Computed values

trigonal HgZn₃S₄ (P3m1), +2% isotropic strain within the (101̄0) plane by MACE-MPA-0 (machine-learned potential) → strain-induced change in total energy 5.742 meV atom⁻¹, average of the two in-plane principal stresses (tension taken as positive) 2.088 GPa
cubic perovskite lithium barium fluoride, sheared by +4.5% between the [110] and [001] axes by MACE-MPA-0+D3(BJ) (machine-learned potential) (remark: without LO-TO splitting) → highest optical phonon frequency at Γ 385 cm-1
cubic Ga₂PAs (F4̄3m) by HSE (remark: doubtful: it includes the strain energy of another functional's geometry) → total energy with respect to the P4̄m2-ordered phase 1.555 meV atom⁻¹
monoclinic In₂GaAlAs₄ (Cm) by r²SCAN → reciprocal of the direction-averaged inverse hole effective mass 0.115 mₑ